Simulation summary

rev-vdW-DF2 gives the band of the symmetric As-H stretch of AsH2 bonded to Si (one mode per cell) at the reacting site after the step AsH3(g) → AsH2* + H* (at the two atoms of one dimer (bare Si and bare Si)) on bare Si0.25Ge0.75(001)-2×1 (in-plane cell area of 2.5 nm²) (remark: the product may have lower forms) an average interatomic distance in the bonds that stretch of 1.541 Å. r2SCAN+rVV10 gives the band of the C-H stretch of CH3 bonded to N (the 6th highest in wavenumber of 7 such; 4 modes per cell) at the reacting site after the step Ta(NMe2)5 → Ta(NMe2)4* + NMe2* on bare ruthenium (0001) substrate (in-plane cell area of 1.0 nm²) (remark: the product may have lower forms) an average interatomic distance in the bonds that stretch of 1.111 Å and a longitudinal interatomic force constant (Cartesian IFC) of the bond of 24.7 eV/Å². GGA-PBEsol gives the band of the Sn-H stretch of SnH3 bonded to Si (one mode per cell) at the reacting site after the step SnH4(g) → SnH3* + H* (at two bonded surface atoms (bare Si and bare Si)) on H/Si(110) (H-capped everywhere but the reacting site) (in-plane cell area of 1.3 nm²) (remark: the product may have lower forms) an average interatomic distance in the bonds that stretch of 1.712 Å. r2SCAN+rVV10 predicts that the band of the symmetric N-H stretch of NH2 bonded to Al and Hf (one mode per cell) at the reacting site before the step N-H* + N-Hf(NH2)3* → (N)2Hf(NH2)2* + NH3 (earlier: HfCl4 binds at N-H and loses Cl as HCl, then NH3 replaces the grafted group's Cl with NH2, releasing HCl (three times)) on NH2/H-terminated AlN(10-10) (one NH2 on each surface Al, one H on each surface N) (in-plane cell area of 0.9 nm²) has an average interatomic distance in the bonds that stretch of 1.019 Å and a longitudinal interatomic force constant (Cartesian IFC) of the bond of 39.3 eV/Å². r2SCAN+rVV10 predicts that the band of the W-C stretch of C bonded to O and W (mixed with the skeletal bend at C bonded to O and W; 2 modes per cell) at the reacting site after the step W(CO)6 → W(CO)5* + CO* on bare molybdenum (110) substrate (in-plane cell area of 1.1 nm²) (remark: the product may have lower forms) has an average interatomic distance in the bonds that stretch of 2.038 Å, a longitudinal interatomic force constant (Cartesian IFC) of the bond of 8.0 eV/Å² and a contrib. of named motion to band of 49 %. GGA-PBEsol gives the band of the O-H stretch of OH bonded to Hf (one mode per cell) at the reacting site after the step O-H* + O-Hf(OH)3* → (O)2Hf(OH)2* + H2O (earlier: HfCl4 binds at O-H and loses Cl as HCl, then H2O replaces the grafted group's Cl with OH, releasing HCl (three times)) on hydroxylated α-Al2O3(0001) surface with 15.3 bridging OH groups per nm² (in-plane cell area of 1.4 nm²) (remark: the product may have lower forms) an average interatomic distance in the bonds that stretch of 0.969 Å. r2SCAN+rVV10 gives the band of the symmetric C-H stretch of CH2 bonded to two C (mixed with the C-H stretch of CH2 bonded to two C; one mode per cell) at the reacting site after the step O-H* + Ir(MeCp)(chd) → O-Ir(chd)* + MeCpH (chd = 1,3-cyclohexadiene) on Q³ α-cristobalite SiO2(101) surface (4.9 SiOH nm⁻²) (in-plane cell area of 1.6 nm²) (remark: the product may have lower forms) an average interatomic distance in the bonds that stretch of 1.097 Å, a longitudinal interatomic force constant (Cartesian IFC) of the bond of 28.6 eV/Å² and a contrib. of named motion to band of 63 %. GGA-PBEsol predicts that the band of the symmetric Hf-O stretch of O bonded to Hf and three La (mixed with the La-O stretch of O bonded to Hf and three La; one mode per cell) at the reacting site after the step O-H* + O-HfCl3* → (O)2HfCl2* + HCl (earlier: HfCl4 binds at O-H and loses Cl as HCl) on hydroxyl-terminated hexagonal La2O3(0001) with a surface OH density of 10.0 nm⁻² (in-plane cell area of 1.2 nm²) (remark: one of several forms of this termination; the product may have lower forms) has an average interatomic distance in the bonds that stretch of 2.008 Å.